DFT results

| Formula | Symmetry | Method | avg. NN distance at the Cd site (4 neighbors) [Å] |
|---|---|---|---|
| Cd₆SSe₂Te₃ | Pm | PBEsol | 2.708 |
| BeCd₂Te₂Se | Cm | PBEsol | 2.710 |